formula & symmetry & case & method & remark & result \\
\hline
intermetallic Ba$_4$CaZn & P4/mmm, no. 123 & - & r²SCAN & - & volume 50.9 Å³/atom \\
As4S3Te3 & Cm & - & r2SCAN+D3(BJ) & - & hole mass (harmonic mean over directions) 0.289 m_e \\
intermetallic ScZr$_3$In$_3$ & P6$_3$/m, no. 176 & (0001) facet, 12.2-Å-thick slab & LDA & - & work function 4.18 eV \\
intermetallic Sc$_2$HfIn$_3$ & P4/mmm, no. 123 & - & MACE-MPA-0 (machine-learned potential) & - & shear modulus (Hill average) 43.34 GPa; Young's modulus (Hill average) 109.3 GPa; elastic constant C11 129.8 GPa; elastic constant C12 39.41 GPa; elastic constant C13 58.24 GPa; elastic constant C33 117.0 GPa \\
IrRhGe$_4$ (iridium rhodium germanide) & I4$_1$/amd, no. 141 & (100) facet, 8.3-Å-thick slab & r2SCAN+SOC & - & surface energy 1.11 J/m2 \\
FeCoSi (iron cobalt silicide) & P$\bar{6}$2m, no. 189 & (10$\bar{1}$0) facet, 5.1-Å-thick slab & PBEsol & - & work function 4.64 eV \\
intermetallic HfPdCu & I4mm, no. 107 & (110) facet, 7.1-Å-thick slab & HISS & - & computed band gap 0.00 eV \\
Hf2Ni2Ga & P4/mbm & (100) surface, 10.3 Å film & r²SCAN & - & work function 3.72 eV \\
Ca2MgNi2 & C2/m & Cu substituting for Mg, 1 in 7 & PBEsol & - & lattice constant a 6.888 Å; lattice constant b 8.691 Å; lattice constant c 4.157 Å; mean distance from the doped site to its 4 nearest neighbours 2.468 Å; change in volume per atom -1.910 % \\
intermetallic NbW$_4$Mo & C2/m, no. 12 & (100) facet, 15.5-Å-thick slab & PBEsol & - & surface energy 3.73 J/m2 \\
Z-phase NbCrN & - & Sb-for-Nb substitution, substitution level 1/8 & PBEsol & - & substitution energy 5.43 eV \\
PdGeSe3 & C2/m & Cl substituting for Se (site 1 of 3), 1 in 18 & r²SCAN & - & computed widest gap near the Fermi level 0.915 eV; computed gap between filled and empty levels 0.000 eV \\
Nb$_4$InC$_2$Bi & P$\bar{6}$m2, no. 187 & (11$\bar{2}$0) facet, 6.5-Å-thick slab & PBEsol & - & surface energy 2.08 J/m2 \\
intermetallic YPd$_4$Al$_3$ & R$\bar{3}$m, no. 166 & neutral Pd antisite on the Y site, periodic cell with 32 atoms & HISS & - & density of states within about 0.4 eV of the Fermi level 0.294 states/eV per atom \\
intermetallic RuIr$_3$ & C2/m, no. 12 & Ni-for-Ir substitution (site 3 of 3), substitution level 1/24 & HSE06 & - & substitution energy 0.59 eV \\
intermetallic WPt$_2$Ni & I4/mmm, no. 139 & (100) facet, 9.5-Å-thick slab & PBEsol & - & work function 5.40 eV \\
Sc$_3$Sb$_2$Te & C2/m, no. 12 & As-for-Sb substitution, substitution level 1/10 & HSEsol & - & density of states within about 0.4 eV of the Fermi level 0.301 states/eV per atom \\
Fe2CuAl3 & - & (110) film, about 8 Å thick, with Ag for the outermost Cu & PBEsol & - & magnetic moment 0.34 μB/atom \\
intermetallic BaAu$_2$AlSn & P4/nmm, no. 129 & - & r²SCAN & - & density 9.207 g/cm³; mean distance to the nearest neighbour 2.845 Å; mean distance from Ba to its 17 nearest neighbours 3.613 Å \\
Mn$_5$Co$_6$Ge (manganese cobalt germanide) & Immm, no. 71 & - & PBEsol & - & volume 11.2 Å³/atom \\
La$_2$CuSbS$_5$ & Ima2, no. 46 & P-for-Sb substitution, substitution level 1/4 & r2SCAN+SOC & doubtful: it includes the strain energy of another functional's geometry & substitution energy 0.34 eV \\
Cs₂AgNbSe₄ & Fddd, orthorhombic & Ti_Nb center, 1 in 4 & r²SCAN & doubtful & net spin moment of the cell 0.999 μB \\
intermetallic Ta$_2$V$_3$W & R$\bar{3}$m, no. 166 & - & HSE06 & doubtful: the average over energy may be far from the value at the Fermi level itself, and can even change the other way & density of states within about 0.4 eV of the Fermi level 0.477 states/eV per atom \\
Mg$_2$ZnN$_2$ (magnesium zinc nitride) & I4/mmm, no. 139 & (100) facet, 6.3-Å-thick slab & PBEsol & doubtful & work function 3.43 eV \\
Tl2O6BrCl & R3m & - & MACE-MPA-0 (machine-learned potential) & doubtful: it relaxed to a cell whose proportions differ from the given one's by over 8% & volume 20.0 Å³/atom \\
Al$_5$Se$_8$ (aluminum selenide) & F$\bar{4}$3m, no. 216 & (001) facet, 10.4-Å-thick slab & HISS & - & work function 6.12 eV \\
LiO3 & Imm2 & (010) surface, 12.4 Å film & HSE06 & - & computed band gap 0.00 eV \\
intermetallic HfNbZn$_2$ & P4/mmm, no. 123 & neutral missing Zn atom, periodic cell with 32 atoms & vdW-DF-C09 & - & density of states within about 0.4 eV of the Fermi level 0.721 states/eV per atom \\
L21 FeCo$_2$Ga & - & Pb-for-Ga substitution, substitution level 1/8 & r²SCAN & - & density of states within about 0.4 eV of the Fermi level 0.438 states/eV per atom; spin polarisation near the Fermi level -17.42 %; net spin moment of the cell 41.96 μB; largest spin moment on one atom 3.011 μB \\
CdO & - & (10-10) film, about 13 Å thick, with S for the outermost O & TASK & - & ionization potential 5.56 eV \\
Zr₂SSeTe₂ & Pm & sheet, 3 layers & r2SCAN+D3(BJ) & - & work function 4.97 eV \\
intermetallic Pt$_5$Ag & Pm, no. 6 & - & r²SCAN & - & volume 15.6 Å³/atom \\